Computed values

We ran r²SCAN+rVV10 on one Cl2 molecule on free-standing monolayer h-BN with a 16-atom hole (four rings, fused as in pyrene) whose 10 rim atoms each carry one H (the relaxed defect's two sides differ, and one is called the upper, dissociated) (remark: bonds of the sheet break open; the molecule pulls one of the sheet's atoms from its place; HCl comes free of the sheet; one such state, which may not be the lowest) and found that its Bader charge of the molecule's atoms together is -1.03 e, its shortest distance from the molecule's Cl to the sheet's B is 1.80 Å, its shortest distance from the molecule's Cl to the sheet's H is 1.28 Å and its net spin moment is 0.00 μB.